Calculated properties

SiC [P63mc], C on Si's site at the Si core of the Frank partial of vacancy type, 4H polytype, Burgers vector 1/4[0001], line along ⟨11-20⟩, fault plane (0001), lowest core structure found, one defect per 12.3 Å of line
functional: dielectric-dependent r2SCAN hybrid on r2SCAN geometries
remark: the same calculation in r2SCAN missed its lab check in Si
binding energy to the dislocation in charge state 0 (positive = attractive): 1.79 eV